| Compound | Method | Ti-I distance (new bond in the first product) [Å] | Ti-I Mayer bond order (new bond in the first product) | Hirshfeld charge on the Ti in the first product [e] | H-Cl distance (new bond in the second product) [Å] | H-Cl Mayer bond order (new bond in the second product) |
|---|---|---|---|---|---|---|
| gas-phase protolysis Ti(N(CH3)2)2Cl2 + HI → Ti(N(CH3)2)2ClI + HCl | ωB97X-D3(BJ) | 2.59 | 1.04 | 0.40 | 1.28 | 0.99 |